First-principles data

Task: estimate the DFT-r2SCAN result for a Si vacancy with 3 added H atoms near the Si₃N₄/Si(001) interface (located in Si, interface 1 at a distance of 1.2 Å) (remark: one site in one model; this method missed its lab check).
Answer: r(Si-H) at charge 0 1.488 Å, harmonic wavenumber of the Si-H stretching vibration for charge state 0 2174 cm-1, anharmonically corrected Si-H stretching frequency, q = 0 2094 cm-1, Si-D stretch frequency in the harmonic approximation, charge state 0 1564 cm-1 and anharmonic ν(Si-D), q = 0 1523 cm-1

Task: estimate the DFT-r2SCAN result for an O vacancy with added 2 H near the interface of SiO2 on Si(001) (model 3) (located in Si, interface 1 at a distance of 0.3 Å) (remark: one site in one model; this method missed its lab check).
Answer: r(Si-H) at charge 0 1.479 Å, harmonic wavenumber of the Si-H stretching vibration for charge state 0 2223 cm-1, anharmonically corrected Si-H stretching frequency, q = 0 2155 cm-1, Si-D stretch frequency in the harmonic approximation, charge state 0 1599 cm-1 and anharmonic ν(Si-D), q = 0 1564 cm-1

Task: estimate the DFT-r2SCAN result for a Si vacancy with added H near the interface of pseudomorphic Si0.5Ge0.5 on Si(001) (located in Si, interface 1 at a distance of 3.4 Å) (remark: one site in one model; this method missed its lab check).
Answer: r(Si-H) at charge -1 1.483 Å, harmonic wavenumber of the Si-H stretching vibration for charge state -1 2166 cm-1, anharmonically corrected Si-H stretching frequency, q = -1 2067 cm-1, Si-D stretch frequency in the harmonic approximation, charge state -1 1558 cm-1 and anharmonic ν(Si-D), q = -1 1508 cm-1